DFT results

| Crystal | System | Functional | Remark | Result |
|---|---|---|---|---|
| bare cubic TaN(100), distorted | MoCl5 adsorbed on a full inhibitor layer of 3-hexyne (bound by hexyne → C6H9* + ½ H2; 3.2 per nm²), 1.54 nm² cell | transition-state theory on optB88-vdW//r²SCAN+rVV10 | not checked against measurements; each molecule is taken to wait as the bound ion; its electronic state is in doubt; the adsorbed precursor is ionized, so this holds only at about one per cell; the ideal slab's distortion is peculiar to this cell; with estimated vibrations | Arrhenius desorption activation energy of the intact molecule at 400 °C 1.56 eV; log10 k_des (k_des in s⁻¹) for desorption of the intact molecule at 250 °C 1.8; log10 k_des (k_des in s⁻¹) for desorption of the intact molecule at 400 °C 5.2; log10 k_des (k_des in s⁻¹) for desorption of the intact molecule at 550 °C 7.3 |
| (-111) facet of monoclinic HfO2 bearing 2.3 terminal and 6.9 bridging chlorine atoms per square nanometer | reaction Cl* + Hf(MeCp)2Me(OMe) → OMe* + Hf(MeCp)2MeCl (Hf(MeCp)2Me(OMe) = methoxo(methyl)bis(methylcyclopentadienyl)hafnium), surface cell area 1.31 nm² | optB88-vdW//r²SCAN+rVV10 | not checked against measurements; includes the strain of a crowded layer | final-state energy with products adsorbed, relative to reactants at infinite separation -1.15 eV; overall reaction energy, separated reactants to separated products -0.39 eV; byproduct desorption energy, E_des 0.76 eV |
| wurtzite CoO(0001) with 5.7 bridging OH per nm² (a model of cobalt's native oxide) | reaction Si(nPr)(OMe)3 → Si(nPr)(OMe)2* + OMe* (Si(nPr)(OMe)3 = trimethoxy(propyl)silane), 1.40 nm² cell, gas at 10 Pa | transition-state theory on optB88-vdW//r²SCAN+rVV10 | r2SCAN+rVV10 missed its lab check on sticking probabilities; a higher saddle may lie on the way; a lower path may exist; includes a rearrangement of the surface; the product can fall back, so it assumes a further step that takes 1 s; this method nearly closes the oxide's gap; with estimated vibrations | common logarithm of the net per-site reaction rate in s⁻¹ at 150 °C, competition from other reactions ignored 2.8; common logarithm of the net per-site reaction rate in s⁻¹ at 250 °C, competition from other reactions ignored 1.1; common logarithm of the net per-site reaction rate in s⁻¹ at 350 °C, competition from other reactions ignored -1.6; common logarithm of the net per-site reaction rate in s⁻¹ at 450 °C, competition from other reactions ignored -3.9 |
| bare Ru(0001) | reaction Ru(EtCp)2 → C14H17Ru* + H* (by C-H scission; Ru(EtCp)2 = bis(ethylcyclopentadienyl)ruthenium) at a full inhibitor layer of butyl(dimethylamino)dimethylsilane (bound by SiMe2(nBu)(NMe2) → SiC8H20N* + ½ H2; 1.9 per nm²), less one molecule per cell,, 1.57 nm² cell | r²SCAN+rVV10 | an unconfirmed saddle; the inhibitors move aside, over an unknown barrier | atoms-in-molecules (AIM) charge of the reacting Ru atom at the transition state 0.08 e; atoms-in-molecules (AIM) charge of the reacting C atom at the transition state -0.29 e; atoms-in-molecules (AIM) charge of the reacting H atom at the transition state 0.00 e |
| clean (110) surface of molybdenum | reaction InCp → C5H4In* + H* (by C-H scission; InCp = (cyclopentadienyl)indium) at a full inhibitor layer of butanethiol (bound by BuSH → C4H9S* + ½ H2; 5.9 per nm²), less one molecule per cell,, 1.54 nm² slab cell, gas phase at 10 Pa | transition-state theory on optB88-vdW//r²SCAN+rVV10 | not checked against measurements; from a constrained structure, not a true saddle; the top may be a constrained point on the way into the layer; with estimated vibrations | Arrhenius parameter Ea for the rate constant from the adsorbed state at 250 °C 0.71 eV; log10(k/s⁻¹) from the adsorbed state at 250 °C 5.2; lg(k_rev/s⁻¹), T = 250 °C 1.7; log10 of the probability of reaction per gas-surface collision at 250 °C -7.5 |
| TiN(111), with a full layer of NH in the places of the next N | reaction Ru(tmm)(CO)3 → Ru(tmm)(CO)2* + CO (Ru(tmm)(CO)3 = tricarbonyl(trimethylenemethane)ruthenium), 0.93 nm² cell, gas at 10 Pa | transition-state theory on r²SCAN+rVV10 | this method missed its lab check on sticking probabilities; a product has no bond to the surface, and might desorb | lg(k_rev/s⁻¹), T = 250 °C 9.1 |
| bare Co(0001) | reaction CCTBA → C12H9Co2O6* + H* (by C-H scission; CCTBA = dicobalt hexacarbonyl tert-butylacetylene), 1.47 nm² cell, gas at 10 Pa | transition-state theory on optB88-vdW//r²SCAN+rVV10 | r2SCAN+rVV10 missed its lab check on sticking probabilities; with estimated vibrations | common logarithm of the net per-site reaction rate in s⁻¹ at 150 °C, competition from other reactions ignored 4.1; common logarithm of the net per-site reaction rate in s⁻¹ at 250 °C, competition from other reactions ignored 4.1; common logarithm of the net per-site reaction rate in s⁻¹ at 350 °C, competition from other reactions ignored 4.0; common logarithm of the net per-site reaction rate in s⁻¹ at 450 °C, competition from other reactions ignored 4.0 |
| H-terminated Si(100)-(2×1), one H per surface dimer atom | reaction Ru(acac)2(CO)2 → Ru(acac)(CO)2* + acac* (opening one of the surface's Si-Si bonds; Ru(acac)2(CO)2 = bis(acetylacetonato)dicarbonylruthenium), 2.36 nm² slab cell, gas phase at 10 Pa | transition-state theory on optB88-vdW//r²SCAN+rVV10 | r2SCAN+rVV10 missed its lab check on sticking probabilities; a higher saddle may lie on the way; a lower path may exist; the saddle may be that of another motion; with estimated vibrations | log10(k/s⁻¹) from the adsorbed state at 250 °C -2.0 |
| clean (111) surface of copper | (cyclopentadienyl)tris(dimethylamido)hafnium adsorbed on a full inhibitor layer of thiophene (bound by thiophene → C4H3S* + ½ H2; 4.7 per nm²), surface cell area 1.48 nm² | r²SCAN+rVV10 | - | shortest H···H distance between the molecule and an inhibitor 2.24 Å; precursor Hf height above the top non-hydrogen atom of the undisturbed layer 3.7 Å; Bader charge of the adsorbate -0.01 e |
| amorphous TiO2 with 4.1 OH per nm², carrying the product of O-H* + MoOCl4 → O-MoOCl3* + HCl | H2 adsorbed, 1.46 nm² cell | transition-state theory on ωB97M-V//r²SCAN+rVV10 | not checked against measurements; one patch of a glass that a learned potential made | log10 k_des (k_des in s⁻¹) for desorption of the intact molecule at 150 °C 12.6; log10 k_des (k_des in s⁻¹) for desorption of the intact molecule at 250 °C 12.6; log10 k_des (k_des in s⁻¹) for desorption of the intact molecule at 350 °C 12.6; log10 k_des (k_des in s⁻¹) for desorption of the intact molecule at 450 °C 12.5 |
| amorphous Ta2O5 surface bearing 4.7 OH groups per nm² | reaction MoCl5 → MoCl4* + Cl* at a full inhibitor layer of trimethoxy(propyl)silane (bound by Si(nPr)(OMe)3 + H* → SiC5H13O2* + CH4O; 1.6 per nm²), 1.27 nm² slab cell, gas phase at 10 Pa | transition-state theory on r²SCAN+rVV10 | not checked against measurements; from a constrained structure, not a true saddle; in the adsorbed product the ligand only bridges to the surface; no saddle was found; one patch of a glass that a learned potential made; the product can fall back, so it assumes a further step that takes 1 s; the slab has a lower form; with estimated vibrations | common logarithm of the net per-site reaction rate in s⁻¹ at 250 °C, competition from other reactions ignored -3.0; common logarithm of the net per-site reaction rate in s⁻¹ at 400 °C, competition from other reactions ignored -5.4; common logarithm of the net per-site reaction rate in s⁻¹ at 550 °C, competition from other reactions ignored -6.8 |
| bare W(110) | reaction [C4H9S]* + SiH(NMe2)3 → NMe2* + [C4H9S]SiH(NMe2)2 (SiH(NMe2)3 = tris(dimethylamino)silane) at a full inhibitor layer of butanethiol (bound by BuSH → C4H9S* + ½ H2; 6.1 per nm²), less one molecule per cell,, 1.48 nm² cell, gas at 10 Pa | transition-state theory on optB88-vdW//r²SCAN+rVV10 | not checked against measurements; from a constrained structure, not a true saddle; the final products' energy is unknown; the reference layer relaxed to a lower form; with estimated vibrations | common logarithm of the net per-site reaction rate in s⁻¹ at 150 °C, competition from other reactions ignored -52.2; common logarithm of the net per-site reaction rate in s⁻¹ at 250 °C, competition from other reactions ignored -43.0; common logarithm of the net per-site reaction rate in s⁻¹ at 350 °C, competition from other reactions ignored -36.8 |
| disordered RuO2 layer on Ru(0001), with 3.8 OH per nm² (a model of ruthenium's native oxide), carrying the product of O-H* + MoOF4 → O-MoOF3* + HF | reaction MoOF3* + H2 → MoHOF2* + HF, 1.57 nm² slab cell, gas phase at 10 Pa | transition-state theory on rev-vdW-DF2//r²SCAN+rVV10 | not checked against measurements; its electronic state is in doubt; one patch of a glass that a learned potential made | common logarithm of the net per-site reaction rate in s⁻¹ at 150 °C, competition from other reactions ignored -15.2; common logarithm of the net per-site reaction rate in s⁻¹ at 250 °C, competition from other reactions ignored -11.8; common logarithm of the net per-site reaction rate in s⁻¹ at 350 °C, competition from other reactions ignored -9.6; common logarithm of the net per-site reaction rate in s⁻¹ at 450 °C, competition from other reactions ignored -7.9 |
| (0001) facet of wurtzite-type ZnO bearing 5.6 bridging hydroxyl (OH) groups per square nanometer | HfCl4 adsorbed on a full inhibitor layer of (dimethylamino)trimethylsilane (bound by SiMe3(NMe2) + H* → SiC3H9* + C2H7N; 2.8 per nm²), 1.44 nm² slab cell, gas phase at 10 Pa | transition-state theory on HSE06-D3(BJ)//r²SCAN+rVV10 | not checked against measurements; it binds more strongly between the inhibitors; rates may be too high at low temperature; the polar slab has an unscreened field; with estimated vibrations | lg θeq for molecular adsorption at 250 °C, with no reactions considered -9.3 |
| bare NiSi(010) slab cut from the Pnma cell with b as its shortest edge | reaction HfCp(NMe2)3 → C11H22HfN3* + H* (by C-H scission; HfCp(NMe2)3 = (cyclopentadienyl)tris(dimethylamido)hafnium), 1.13 nm² slab cell, gas phase at 10 Pa | transition-state theory on r²SCAN+rVV10 | this method missed its lab check on sticking probabilities; crowded by its periodic images; the slab has a lower form | Arrhenius parameter Ea for the rate constant from the adsorbed state at 250 °C 1.08 eV; log10 of the prefactor of the reaction from the adsorbed state in s⁻¹ at 250 °C 11.0; log10(k/s⁻¹) from the adsorbed state at 250 °C 0.6; lg(k_rev/s⁻¹), T = 250 °C 8.2; log10 of the probability of reaction per gas-surface collision at 250 °C -0.4 |
| amorphous WO3 with 4.1 OH per nm² (a model of tungsten's native oxide), carrying the product of MoO2(acac)2 → MoO2(acac)* + acac* | reaction MoO2(acac)* + H2 → (MoO2(acac)·H2)* (with its H-H bond parted), surface cell area 1.46 nm² | r²SCAN+rVV10 | one patch of a glass that a learned potential made; other bonds change too; the path was followed in a higher electronic state; the precursor's own reaction is doubtful | length of the new H-O bond in the product (shorter of two) 0.97 Å; length of the new H-O bond in the product (longer of two) 0.97 Å |
| (101) face of α-cristobalite (SiO2) bearing 4.9 NH2 groups per square nanometer | reaction N-H* + HfCp(NMe2)3 → N-Hf(C5H5)(NMe2)2* + HNMe2 (HfCp(NMe2)3 = (cyclopentadienyl)tris(dimethylamido)hafnium), 1.63 nm² slab cell, gas phase at 10 Pa | transition-state theory on optB88-vdW//r²SCAN+rVV10 | r2SCAN+rVV10 missed its lab check on sticking probabilities; the slab has a lower form; the surface is metastable, as it has a lower form | common logarithm of the net per-site reaction rate in s⁻¹ at 150 °C, competition from other reactions ignored 1.5; common logarithm of the net per-site reaction rate in s⁻¹ at 250 °C, competition from other reactions ignored 0.4; common logarithm of the net per-site reaction rate in s⁻¹ at 350 °C, competition from other reactions ignored -0.3; common logarithm of the net per-site reaction rate in s⁻¹ at 450 °C, competition from other reactions ignored -0.8 |
| amorphous MoO3 with 4.1 OH per nm² (a model of molybdenum's native oxide), carrying the product of O-H* + Ru(EtCp)(NC4H4) → O-Ru(EtCp)* + pyrrole | reaction Ru(EtCp)* + H2 → RuH(EtCp)* + H* (with that H on an atom that held the fragment), surface cell area 1.46 nm² | rev-vdW-DF2//r²SCAN+rVV10 | not checked against measurements; one patch of a glass that a learned potential made; the precursor's own reaction is doubtful | final-state energy with products adsorbed, relative to reactants at infinite separation -0.10 eV |
| Si0.5Ge0.5(100)-(2×1), with one H on each dimer atom | tricarbonyl(2,3-dimethylbutadiene)ruthenium adsorbed, 1.22 nm² cell, gas at 10 Pa | transition-state theory on optB88-vdW//r²SCAN+rVV10 | not checked against measurements; one random arrangement of the alloy | lg θeq for molecular adsorption at 250 °C, with no reactions considered -7.7 |
| beta-Si3N4 (0001) with 6.0 OH and 6.0 NH groups per nm² | MoCl5 adsorbed on a full inhibitor layer of bis(dimethylamino)dimethylsilane (bound by SiMe2(NMe2)2 + H* → SiC4H12N* + C2H7N; 2.0 per nm²), surface cell area 1.50 nm² | transition-state theory on r²SCAN+rVV10 | not checked against measurements; the slab has a lower form; with estimated vibrations | Arrhenius desorption activation energy of the intact molecule at 400 °C 0.51 eV; log10 A (s⁻¹), molecular desorption, 400 °C 16.5; log10 k_des (k_des in s⁻¹) for desorption of the intact molecule at 250 °C 11.6; log10 k_des (k_des in s⁻¹) for desorption of the intact molecule at 400 °C 12.7 |
| amorphous Al2O3 surface bearing 7.2 OH groups per nm² | reaction [C2H5O]* + MoF6 → F* + [C2H5O]MoF5 at a full inhibitor layer of ethanol (bound by EtOH + OH* → C2H5O* + H2O; 5.4 per nm²), 1.11 nm² slab cell, gas phase at 10 Pa | transition-state theory on HSE06-D3(BJ)//r²SCAN+rVV10 | not checked against measurements; a higher saddle may lie on the way; from a constrained structure, not a true saddle; one patch of a glass that a learned potential made; the slab has a lower form; with estimated vibrations | common logarithm of the net per-site reaction rate in s⁻¹ at 250 °C, competition from other reactions ignored -0.6; common logarithm of the net per-site reaction rate in s⁻¹ at 400 °C, competition from other reactions ignored -0.8; common logarithm of the net per-site reaction rate in s⁻¹ at 550 °C, competition from other reactions ignored -0.9 |